First-principles data

compound; symmetry; case; theory; effective mass of electrons [m0]
TaNO; C2/m; -; DFT-PBEsol; 1.17
In2PbZnCl6; R-3; on the lattice of In2PbMnCl6; DFT-r2SCAN; 0.44
CaF2; Fm-3m; +1% uniaxial strain along [111], other dimensions held; DFT-PBEsol; 0.55
Si4H8N2S2; #15; biaxial ε∥ = -1%, (100) plane; rVV10; 1.18